DFT results

Within rev-vdW-DF2, Cu(111) with an adlayer of Si atoms (surface cell area 0.9 nm²) (remark: lies above a mixture of thinner and denser layers in rev-vdW-DF2) is found to have an adlayer formation energy per adsorbate at 4.4/nm², with gaseous SiH$_{4}$ and H$_{2}$ as reference states of -0.16 eV, an adlayer formation energy per adsorbate at 6.7/nm², with gaseous SiH$_{4}$ and H$_{2}$ as reference states of -0.19 eV, an adlayer formation energy per adsorbate at 8.9/nm², with gaseous SiH$_{4}$ and H$_{2}$ as reference states of -0.27 eV and an adlayer formation energy per adsorbate at 11.1/nm², with gaseous SiH$_{4}$ and H$_{2}$ as reference states of -0.34 eV.
A Zr atom (bonded to 3 N and 5 C, and to O of the surface) of intact adsorbed ZrCp(NMe2)3 on Ru(0001) surface with a 1/4 ML p(2×2) oxygen adlayer in hcp hollow sites (surface concentration Γ = 0.99 nm⁻²) was studied in PBEsol ΔSCF on r2SCAN+rVV10 geometries (remark: its lab check passed, but had no case like this; its calibration, in a metal, may not carry over; less sure for a transition metal in a compound), where its binding energy of the Zr 3d5/2 photoemission line (zero at the Fermi level, calibrated using one measured line) equals 180.33 eV.
Within r2SCAN on r2SCAN+rVV10 geometries, La impurity replacing Hf at the 180° DW on (010) in the polar o-phase (Pca2_1) of HfO$_{2}$ (with the tetragonal pattern kept and the polar layers in register, at -1% biaxial strain across the polar axis, charge -1, defect at (0, 0, 0) of the non-polar parent's cell, one defect per 53 Å² of wall) (remark: not checked against measurements; uncorrected for its images' field, which can attract the wall) is found to have a magnitude of ΔE between the domains on either side of the wall of 0.000 eV.
The band of the skeletal bend at Mo bonded to Cl and four O (mixed with the Zn-O stretch of O bonded to Mo and Zn; the higher in wavenumber of 2 such; one mode per cell) at the reacting site after the step O-H* + MoO2Cl2 → O-MoO2Cl* + HCl on hydroxylated wurtzite ZnO(0001) (5.6 bridging OH/nm²) (cell area 1.1 nm²) was studied in rev-vdW-DF2 (remark: such values missed their lab check in r2SCAN+rVV10; the slab has an unscreened polarization field; the product may have lower forms), where its harmonic wavenumber equals 399 1/cm.
Within r2SCAN on HSE06 geometries, a chlorine–sulfur defect pair (Cl$_\text{i}$–S$_\text{Si}$) in c-silicon (charge 0, spin 1/2, about Cs symmetry, nucleus: Si with 4 Si at 2.34 to 2.36 Å, 3.44 Å from the atom with the most spin, mean of 2 alike) is found to have a spin-up minus spin-down electron count in the atom's Voronoi cell of 0.018 electrons.
Within LC-ωPBE-D3(BJ)/SMD//B3LYP-D4, the aqueous cleavage of the Si-Si bond of Si(OSiH3)2(SiH3)-SiH3 (a cluster model of silicon under its native oxide) by HF (3 additional explicit waters, etchant concentration 1 mol/L, associative mechanism, alternative to the lowest-energy path located) (remark: this method missed its lab check) is found to have a free energy of activation ΔG$_{act}$ (25 °C, max. rise from reactants or any prior minimum) of 101.2 kJ/mol.
Within transition-state theory on r2SCAN+rVV10, the reaction [C2H2N3]* + Ru(EtCp)2 → EtCp* + [C2H2N3]Ru(EtCp) (Ru(EtCp)2 = bis(ethylcyclopentadienyl)ruthenium) at a full inhibitor layer of 1,2,4-triazole (bound by triazole + NH2* → C2H2N3* + NH3; 3.4 per nm²) on amorphous Si$_{3}$N$_{4}$ surface with 4.3 NH$_{2}$ nm⁻² and 4.3 NH nm⁻² (A = 1.16 nm², P = 10 Pa) (remark: not checked against measurements; from a constrained structure, not a true saddle; its edge-sharing tetrahedra may be unusually reactive; one patch of a glass that a learned potential made; the final products' energy is unknown; the slab has a lower form; with estimated vibrations) is found to have a log10(r$_{net}$ / s⁻¹) per site at 150 °C, competing reactions neglected of -50.8, a log10(r$_{net}$ / s⁻¹) per site at 250 °C, competing reactions neglected of -41.4 and a log10(r$_{net}$ / s⁻¹) per site at 350 °C, competing reactions neglected of -34.9.
The metal atom (of those within 4 Å) whose 1s level changes most at interstitial H (charge +1) in non-crystalline In–Ga–Zn oxide with [In]:[Ga]:[Zn] = 4:2:3 was studied in LAK ΔSCF on r2SCAN geometries (remark: not checked against measurements; a learned potential made the glass; some sites aren't minima in HSE06; some sites include a lasting rearrangement of the glass), where its 1σ of the In 3d CLS (N = 9 sites with In as that atom) equals 0.32 eV.
Within HSE, beta1-NiZn (remark: not checked against measurements) is found to have a ρ₀λ product along a (constant mean free path approximation) of 13.9 ×10⁻¹⁶ Ω m², a ρ₀λ product along c (constant mean free path approximation) of 6.26 ×10⁻¹⁶ Ω m² and a direction-averaged ρ₀λ product (constant mean free path approximation) of 9.88 ×10⁻¹⁶ Ω m².
Within RPBE//r2SCAN+rVV10, butyltrihydroxysilane adsorbed on bare Mo(110) slab (1.12 nm² supercell) (remark: not checked against measurements) is found to have a molecular adsorption energy (negative if bound) of 0.06 eV.
Within HSE06 on r2SCAN+rVV10 geometries, N in place of O at the head-to-tail 90° domain wall on (011) in polar orthorhombic (Pca21) Hf0.5Zr0.5O2 (a twin that exchanges b and c, by the operation (a,c,b), cations ordered in planes that alternate along a, charge -1, defect at (0.25, 0.75, 0.75) of the non-polar parent's cell, 3-fold O site, one defect per 75 Å² of wall) (remark: not checked against measurements; the periodic cell distorts the wall's potential step; the wall slides freely from some places; uncorrected for its images' field, which can attract the wall) is found to have a defect–wall interaction energy, with attraction counted as positive of 0.130 eV.
Within DD-RSH-CAM, Sb on Sc's site in ScAl7N8 in Cm (an ordered alloy) is found to have an E(+2/0) - E$_{VBM}$ of 4.07 eV and an E$_{CBM}$ - E(+2/0) of 1.94 eV.
polar Pca2₁ Hf$_{0.5}$Zr$_{0.5}$O$_{2}$ containing Ca on 3.12% of cation sites together with compensating O-site vacancies on 1.56% of O sites (ε$_{biax}$ = +1%, (111) film, one Zr$_{16}$Hf$_{15}$CaO$_{63}$ SQS, monodomain, axes: 1 long, 3 along P (P = 0 in fluorite)) was studied in LDA (remark: not checked against measurements), where its e33 piezoelectric coefficient equals -1.31 C/m², its e31 piezoelectric coefficient equals -0.97 C/m², its e32 piezoelectric coefficient equals -1.47 C/m², its e15 piezoelectric coefficient equals -0.14 C/m² and its e24 piezoelectric coefficient equals 0.75 C/m².
B-doped Σ3 (111)[1$\bar{1}$0] symmetric tilt grain boundary of fcc Ir (solute coverage of one atom per 0.77 nm²) was studied in r²SCAN (remark: this method missed its lab check), where its ΔE$_{seg}$ for the lowest-energy segregation site, bulk Ir interstitial reference (negative = attractive) equals 0.02 eV.
The reaction [C4H9S]* + MoO2Cl2 → Cl* + [C4H9S]MoO2Cl at a full inhibitor layer of butanethiol (bound by BuSH + OH* → C4H9S* + H2O; 3.0 per nm²), less one molecule per cell, on m-ZrO$_{2}$($\bar{1}$11) hydroxylated with 4.5 bridging OH nm⁻² (A = 1.33 nm², P = 10 Pa) was studied in transition-state theory on optB88-vdW//r2SCAN+rVV10 (remark: not checked against measurements; no saddle was found; the products lie above the transition state; with estimated vibrations), where its log10 of the reaction probability per surface collision at 400 °C equals -0.4.
an O vacancy near the interface of amorphous Al2O3 on amorphous InGaZn4O7 (6.4 Å into the amorphous InGaZn4O7 from interface 1, at a site bonded to 1 Ga + 1 In + 2 Zn) was studied in HISS (remark: one site in one model; a metastable level in HSE06; the glass itself may hold the carrier; not converged with the cell's size; a lower structure may be missing; the same calculation in HSE06 missed its lab check), where its E$_{t}$ − E$_{v}$ (+2/+1), a-InGaZn$_{4}$O$_{7}$ equals 2.94 eV.
Within r²SCAN, slip by 1/6[11-2] on (111) in gallium arsenide in F$\bar{4}$3m, No. 216 (glide set, ε$_{zz}$ = −3% with z normal to the slip plane, energies as enthalpies at the resulting constant σ$_{zz}$) (remark: not checked against measurements) is found to have a γ$_{usf}$ with in-plane atomic positions held fixed and relaxation along the plane normal of 1458 mJ/m², a u$_{max}$/u$_{slip}$ on the γ-line, with relaxation only perpendicular to the slip plane of 0.5, an ideal shear strength (atoms relaxed only normal to the slip plane) of 20.54 GPa and a GSFE at full slip (normal relaxation only) of 72.7 mJ/m².
the Langmuir–Hinshelwood step CoCl* + H* → Co* + HCl* on Si-terminated CoSi$_{2}$(111) was studied in RPBE//rev-vdW-DF2 (remark: this method puts whole depositions too far uphill), where its reaction energy for separately adsorbed reactants and products equals 0.83 eV.
Within transition-state theory with Eckart tunneling on ωB97M-V//ωB97X-D3(BJ), the gas-phase reaction MoO2Br2 + Si(OSiH3)3 → MoO2Br + SiBr(OSiH3)3 (second reactant: a molecular model of an E′ centre, which is a threefold Si with an unpaired electron; surface modeled: silica) (remark: not checked against measurements; the pair has a much lower bound form, so the molecule may stay on the site instead; part of the path wasn't followed, so the barrier may be higher; overstated, as the saddle lies below the reactants; another path may be far faster) is found to have a base-10 logarithm of the limiting high-pressure rate constant k$_{∞}$ in cm³ molecule⁻¹ s⁻¹ at 100 °C of -15.7, a base-10 logarithm of the limiting high-pressure rate constant k$_{∞}$ in cm³ molecule⁻¹ s⁻¹ at 200 °C of -15.9, a base-10 logarithm of the limiting high-pressure rate constant k$_{∞}$ in cm³ molecule⁻¹ s⁻¹ at 300 °C of -16.0 and a base-10 logarithm of the limiting high-pressure rate constant k$_{∞}$ in cm³ molecule⁻¹ s⁻¹ at 400 °C of -16.0.
The reaction Si-CH3 + NH3 → Si-NH2 + CH4 of one molecule with one Si-CH3 bond in amorphous SiC:H dielectric whose H atomic fraction is 42% (represented by Si$_{40}$C$_{44}$H$_{60}$) (at the bond with the most stable TS found) was studied in r2SCAN+rVV10 (remark: barely checked against measurements; the glass is a bond-switching model; probably about 0.2 eV too low, to judge by coupled cluster on molecules), where its ΔE‡ relative to the molecule's lowest minimum beside the bond equals 1.98 eV.
Within transition-state theory on ωB97M-V//r2SCAN+rVV10, the reaction O-H* + Si2H6 → O-SiH3* + SiH4 on SiOCH, modeled as methylated amorphous SiO$_{2}$ with 2.8 Si-CH$_{3}$ and 1.4 OH per nm² (A = 1.45 nm², P = 10 Pa) (remark: r2SCAN+rVV10 missed its lab check on sticking probabilities; one patch of a glass that a learned potential made; the slab may have a lower form; with estimated vibrations) is found to have a decadic logarithm of the rate coefficient in s⁻¹ for reaction out of the adsorbed state at 250 °C of -6.2.
gaseous CH2ClBr (name: bromochloromethane) was studied in ωB97X-D3(BJ), where its angle between two C–H bonds equals 112 deg.
Within rev-vdW-DF2, the elementary step chain-C6* → CCCC* + C2* on NbSi$_{2}$(10$\bar{1}$2) (Si termination) (chain-C6: a chain of bare carbon atoms) (remark: this method missed its lab check) is found to have a barrier height from the adsorbed reactant to the transition state of 0.95 eV.
the perovskite phase of SrTiO$_{3}$ (epitaxial (001) film at -2% misfit strain, I4cm symmetry, a$_{pc}$ ≤ b$_{pc}$, single-domain state at 0 K, strain held fixed) was studied in GGA-PBEsol (remark: the same calculation in r2SCAN+rVV10 missed its lab check; the cell is polar, so this may be a frozen ferroelectric's response; omits the quantum motion that keeps real SrTiO3 non-polar), where its large-signal out-of-plane permittivity over ±1 MV/cm equals 58.7, its induced OOP polarization at 1 MV/cm (dielectrically stiffer sense) equals 4.19 μC/cm2 and its dielectric energy storage density under 1 MV/cm perpendicular to the film for the stiffer field sign equals 2.01 J/cm³.
A phosphorus–boron defect pair (P$_\text{Si}$–B$_\text{Si}$) in disilicon dinitride oxide in Cmc2$_{1}$, No. 36 (q = 0) was studied in r²SCAN (remark: such values missed their lab check), where its initial-state shift in N 1s core-electron binding energy (ΔCEBE) from its perfect-crystal value, for a single atom 3.9 Å from the defect center equals -0.20 eV and its initial-state shift in Si 2p core-electron binding energy (ΔCEBE) from its perfect-crystal value, for a single atom 4.1 Å from the defect center equals 0.21 eV.
Within DD-r2SCAN, a vacancy–manganese defect pair (Vac$_\text{Ga}$–Mn$_\text{Ga}$) in alpha-gallium nitride (spin magnetic moments of 5 and 4 μB in charge states 0 and -1, respectively) (remark: the spin is unsure; such values missed their lab check) is found to have a FWHM at 0 K of the luminescence from electron capture by a centre of charge 0 of 0.41 eV.
the gas-phase reaction [ZrEt4]2 → 2 ZrEt4 was studied in r2SCAN-D4//PBE0-D3(BJ) (remark: not checked against measurements), where its dissociation enthalpy at 298 K equals 50.4 kJ/mol.
the third transition state in the aqueous cleavage of the Si-Si bond of Si(SiH3)(OH)2-SiH3 (a cluster model of silicon) by OH⁻ with N(CH3)4⁺ (3 further explicit waters, etchant at 1 mol/L, its parts already together, associative path; at this point: H transfer) was studied in B3LYP-D4/C-PCM, where its Si(central)–Si(leaving) bond length equals 4.117 angstrom and its imaginary frequency (absolute value) equals 1058 1/cm.
The reaction O-H* + HfCl4 → O-HfCl3* + HCl at a full inhibitor layer of acetic acid (bound by AcOH + OH* → C2H3O2* + H2O; 3.4 per nm²) on amorphous WO3 with 4.1 OH per nm² (a model of tungsten's native oxide) (1.46 nm² cell, gas at 10 Pa) was studied in transition-state theory on optB88-vdW//r2SCAN+rVV10 (remark: not checked against measurements; one patch of a glass that a learned potential made; with estimated vibrations), where its log10 of the first-order rate constant for desorption of the gaseous product in s⁻¹ at 250 °C equals 13.0.
Within B2GP-PLYP-D3(BJ)//ωB97X-D3(BJ), the gas-phase reaction e + FeBr$_{2}$(CO)$_{4}$ → FeBr(CO)$_{4}$ + Br⁺ + 2e (remark: not checked against measurements; the double hybrid and the other functionals disagree) is found to have a 0 K thermochemical limit for the reaction of 13.00 eV.
B on Se's site in free-standing monolayer InSe was studied in r2SCAN+rVV10 (remark: a lower bound, as the guest's own compounds aren't counted; not checked against measurements), where its zero-charge defect formation energy, indium-rich growth conditions, α phase of boron as reference equals 3.42 eV and its zero-charge defect formation energy, selenium-rich growth conditions, α phase of boron as reference equals 4.62 eV.
Within transition-state theory on r2SCAN+rVV10, bis(ethylcyclopentadienyl)ruthenium adsorbed on a full inhibitor layer of (dimethylamino)trimethylsilane (bound by SiMe3(NMe2) + H* → SiC3H9* + C2H7N; 3.4 per nm²) on a-InGaZnO$_{4}$ with a surface OH coverage of 6.9 per nm² (A = 1.16 nm², P = 10 Pa) (remark: not checked against measurements; crowded by its periodic images; one patch of a glass that a learned potential made; the slab has a lower form; with estimated vibrations) is found to have a log10 of the equilibrium fractional coverage by the intact molecule at 250 °C, ignoring reactions of -8.5.